DFT results

## InGaZnO4 (amorphous, low density, 4.75 g/cm³), O atom (neighbours Ga at 1.83 Å (which has 3 O), Ga at 1.85 Å (4 O), In at 2.46 Å (5 O); 2.86 Å from the defect) at an O vacancy (charge +1; the missing O was bonded to 2 In, 1 Ga and 1 Zn; nearest metals Ga at 2.1 Å, In at 2.1 Å, Zn at 2.6 Å, In at 2.6 Å and Zn at 3.5 Å)
LAK on r2SCAN geometries results
remark: not checked against measurements; a learned potential made the glass; this form is never the stable one in HSE06
one-third of the trace of the ¹⁷O hyperfine tensor: -67.6 MHz
principal ¹⁷O HFCC (smallest in magnitude): -52.3 MHz
¹⁷O hyperfine principal value (intermediate in magnitude): -52.8 MHz
¹⁷O hyperfine tensor eigenvalue of greatest magnitude: -97.8 MHz